## cubic In$_{4}$SbBi$_{3}$ (P$\bar{4}$3m)
r²SCAN results
atomic volume: 37.7 A^3/atom